According to GGA-PBE, tetragonal ordered ZnS0.5Se0.5 (P-4m2, tetragonal) (under biaxial strain of +2.4% in the (110) plane) has a lowest optical phonon at the zone centre (negative if imaginary) of 78.07 cm⁻¹.

At the PBE+D3(BJ) level, monoclinic ordered In0.5Al0.5Se (Cm, monoclinic) shows a volume of 23.9 Å³ per atom.

As measured, SnSe (Pnma) has a formation enthalpy of -21.7 kcal/mol (298 K, hot-zone calorimetry). At the SevenNet-0 (machine-learned potential) level, SnSe (P63/mmc) (remark: doubtful: it includes the strain energy of another functional's geometry) shows a formation energy of -0.40 eV per atom.

In experiments on BN (hexagonal, P63/mmc), the band gap is 6.4 eV (approximate). At the LDA (VWN) level, wurtzite boron nitride shows a calculated band gap of 4.96 eV.

According to GGA-PBEsol, orthorhombic Zr3SiO8 (Amm2, orthorhombic) has a density of 5.561 g/cm³, a mean distance to the nearest neighbour of 1.913 Å, a lattice constant a of 3.625 Å, a lattice constant b of 6.643 Å, a lattice constant c of 10.66 Å and a mean distance from the Si site to its 4 nearest neighbours of 1.828 Å.

At the TPSS level, hexagonal YAgMg (P-62m, hexagonal) (in the YAgGe lattice) shows a density of states within about 0.2 eV of the Fermi level of 0.960 states/eV per atom.

At the WC level, hexagonal HfW3C2 (P63/mmc, hexagonal) (under biaxial strain of +2% in the (0001) plane) shows a volume of 13.5 Å³ per atom.

According to GGA-PBEsol, In4S5Se (C2) (+0.5% uniaxial strain along [100]) has a calculated band gap of 0.35 eV.